{"formula": "amorphous SiO₂ with 4.1 OH/nm²", "case": "Hf(NO3)4 adsorbed on a full inhibitor layer of bis(dimethylamino)dimethylsilane (bound by SiMe2(NMe2)2 + H* → SiC4H12N* + C2H7N; 2.1 per nm²), less one molecule per cell,, A = 1.45 nm², P = 10 Pa", "xc": "transition-state theory on optB88-vdW//r2SCAN+rVV10", "remark": "not checked against measurements; one patch of a glass that a learned potential made; the reference layer relaxed to a lower form; the slab has a lower form; with estimated vibrations", "log10 of the equilibrium fractional coverage by the intact molecule, ignoring reactions (250 °C)": -4.1}
{"formula": "a-Si₃N₄ surface bearing 4.3 NH₂ groups and 4.3 NH groups per nm²", "case": "bis(ethylcyclopentadienyl)ruthenium adsorbed on a full inhibitor layer of butylamine (bound by BuNH2 → C4H11N*; 1.7 per nm²), less one molecule per cell,, A = 1.16 nm², P = 10 Pa", "xc": "transition-state theory on HSE06-D3(BJ)//r2SCAN+rVV10", "remark": "not checked against measurements; one patch of a glass that a learned potential made; the slab has a lower form; with estimated vibrations", "log10 of the equilibrium fractional coverage by the intact molecule, ignoring reactions (250 °C)": -4.4}
{"formula": "clean W(110)", "case": "dicarbonyl(methylcyclopentadienyl)(nitrosyl)molybdenum adsorbed on a full inhibitor layer of acetic acid (bound by AcOH → C2H3O2* + ½ H2; 7.4 per nm²), less one molecule per cell,, A = 1.48 nm², P = 10 Pa", "xc": "transition-state theory on r2SCAN+rVV10", "remark": "not checked against measurements; with estimated vibrations", "log10 of the equilibrium fractional coverage by the intact molecule, ignoring reactions (250 °C)": -10.1}
{"formula": "clean Cu(111)", "case": "tris(dimethylamino)silane adsorbed, A = 0.88 nm², P = 10 Pa", "xc": "transition-state theory on r2SCAN+rVV10", "log10 of the equilibrium fractional coverage by the intact molecule, ignoring reactions (250 °C)": -4.4}